Simulation summary

formula, space group, case, theory, remark, isotropic ³¹P hyperfine coupling constant [MHz], ³¹P anisotropic hyperfine coupling constant b (A∥ = a + 2b) [MHz]
cubic indium phosphide, F-43m, "indium antisite on the phosphorus site (InP), charge +2, spin 1, about C3v symmetry, nucleus: P with 4 In at 2.55 to 2.56 Å, 8.15 Å from the atom with the most spin, mean of 3 alike", r2SCAN on HSE06 geometries, the ground state is unsure; the isotropic part lacks core polarization, 8.55, 2.30
cubic gallium phosphide, -, "zinc-for-gallium substitution next to an oxygen-for-phosphorus substitution (ZnGa–OP), charge -1, spin 1/2, about Cs symmetry, nucleus: P with 4 Ga at 2.36 to 2.37 Å, 6.0 Å from the atom with the most spin, mean of 2 alike", r2SCAN on HSE06 geometries, this charge is never the stable one; the isotropic part lacks core polarization, 74.0, 5.32